DFT results

Task: estimate the r2SCAN-D4//ωB97X-D3(BJ) result for the gas-phase dissociative ionization e⁻ + ZnH(OEt) → Zn(OEt) + H⁺ + 2 e⁻ (remark: not checked against measurements).
Answer: reaction threshold energy from thermochemistry at 0 K 16.98 eV

Q: What does CCSD(T)//ωB97X-D3(BJ) give for the gas-phase dissociative ionization e⁻ + MoOClI → MoOCl + I⁺ + 2 e⁻ (remark: not checked against measurements; some of this molecule's thresholds have a large triples correction; includes a large, rough spin-orbit shift)?
A: The reaction threshold energy from thermochemistry at 0 K is 13.28 eV.